## CsYSe2 (cesium yttrium selenide) [R3m, rhombohedral]
SCAN results
hole mass (harmonic mean over directions): 0.573 m_e

## MgLuNO [P4/mmm]
LAK results
hole mass (harmonic mean over directions): 0.333 m_e

## CsAuZnTe2 (cesium gold zinc telluride) [Cmme, orthorhombic]
DFT-PBEsol results
hole mass (harmonic mean over directions): 0.489 m_e
shear modulus (Hill average): 4.93 GPa
Young's modulus (Hill average): 13.60 GPa
Poisson's ratio (Hill average): 0.381
longitudinal speed of sound in a polycrystal: 1.988 km/s

## Ba2TiMnO6 (barium titanium manganese oxide) [Fm-3m, cubic]
DFT (r2SCAN) results
remark: not the ground state; doubtful
hole mass (harmonic mean over directions): 1.167 m_e

## Cu3Sc2AlO6 [C2/m]
r2SCAN-L results
remark: doubtful
hole mass (harmonic mean over directions): 2.994 m_e

## Pb4CdTe2Se3 [Cm]
mBJ results
hole mass (harmonic mean over directions): 0.382 m_e

## K2SnSeTe [P21/m, monoclinic]
rev-vdW-DF2 results
hole mass (harmonic mean over directions): 0.421 m_e

## RbAuICl [R3m]
WC results
hole mass (harmonic mean over directions): 1.620 m_e